Compound  Symmetry  System  Method  Remark  Highest stable charge state [e]  Lower end of the stable charge-state range [e]
rhombohedral Bi₂Te₃  R-3m, rhombohedral  Zr incorporated on the Bi sublattice (Zr_Bi)  r2SCAN+rVV10 with HSE06 band edges  a further charge may be stable; this method missed its lab check  1  0.00
cubic GaSb  -  Pd incorporated on the Ga sublattice (Pd_Ga)  r2SCAN+rVV10 with HSE06 band edges  a further charge may be stable  0.00  -2
Al₇BN₈  Cm, monoclinic  Bi incorporated on the B sublattice (Bi_B), an ordered alloy  r2SCAN with HSE06 band edges  a further charge may be stable  2  -2
ferroelectric orthorhombic ZrO₂  -  Sn incorporated on the Zr sublattice (Sn_Zr)  DFT-HSE06  a further charge may be stable  0.00  -2
antimonselite (Sb₂Se₃)  -  interstitial Ru atom (Ruᵢ)  DFT-HSE06  a lower state may be missing; a further charge may be stable; this method missed its lab check  3  -2